DFT results

Formula & Symmetry & measured & Theory & Result \\
\hline
LiNiCl4 & #2 & - & r²SCAN+U+rVV10 shifted to the HSE06 gap & refractive index at 589 nm (at 36° from c) 1.81; refractive index at 589 nm (at 24° from a) 1.84; refractive index at 589 nm (at 48° from b) 3.16 \\
ZnMn2Cl6 & #15 & - & r²SCAN+U+rVV10 shifted to the HSE06 gap & refractive index at 589 nm (at 15° from c) 1.85; refractive index at 589 nm (along b) 1.86; refractive index at 589 nm (at 13° from a) 1.86 \\
CaMg2F6 & #12 & CaMg2F6 (phase not stated): refractive index 1.405 (at 589 nm, least principal value) & r²SCAN shifted to the HSE06 gap & refractive index at 589 nm (nearly perpendicular to the bc plane) 1.37; refractive index at 589 nm (at 5° from c) 1.38; refractive index at 589 nm (along b) 1.38 \\
KCrAs2O7 & #2 & - & r²SCAN+U shifted to the HSE06 gap & refractive index at 589 nm (at 34° from c) 1.76; refractive index at 589 nm (at 26° from a) 1.76; refractive index at 589 nm (at 38° from b) 1.79 \\